First-principles data

| compound | space group | method | remark | result |
|---|---|---|---|---|
| Au(100) [Fm-3m]/BaSnO3(100) [Pm-3m] interface | - | r²SCAN+rVV10 | this method failed a lab check: work of separation | work of interfacial separation 1.17 J m-2 |
| P-3m1 Co2AlSi2(01-11) on Cmm2 V2MoO8(010) | - | r²SCAN+rVV10 with HSE06 band edges | this method failed a lab check: a barrier's change between two metals on one substrate | n-SBH -0.126 eV; p-SBH 2.07 eV |
| CoAl(110)/SrO-terminated cubic perovskite-type SrTiO3(001) | - | r²SCAN+rVV10 | - | interfacial distance 2.62 Å |
| 4H SiC(10-10) with a TbPO4(110) [I41/amd] overlayer | - | r²SCAN+rVV10 with HSE06 band edges | 4f levels left out | valence band offset Ev(film) − Ev(substrate) -3.53 eV; conduction band offset Ec(film) − Ec(substrate) 1.24 eV |
| P63mc CdS(0001)A on P-3m1 MgI2(0001) | - | r²SCAN+rVV10 | - | work of interfacial separation 0.280 J m-2; shortest nearest-neighbor distance across the interface 3.35 Å; interface dipole Δ 0.597 eV |
| In0.25Ga0.75As0.3125P0.6875/In0.125Al0.875P heterojunction, coherently strained to (001)-oriented GaAs | - | HSE06 + spin-orbit coupling | - | conduction band offset Ec(second layer) − Ec(first layer) -0.325 eV; valence band offset Ev(first layer) − Ev(second layer) 0.566 eV; computed energy gap of the first layer 1.71 eV; computed energy gap of the second layer 1.95 eV |
| PdInSn | Fmmm | r2SCAN | - | compression modulus 94 GPa |
| Cmcm YGe3(010) on Fm-3m CaS(100) | - | r²SCAN+rVV10 with HSE06 band edges | this method failed a lab check: a barrier's change between two metals on one substrate | n-SBH 0.369 eV; p-SBH 3.03 eV |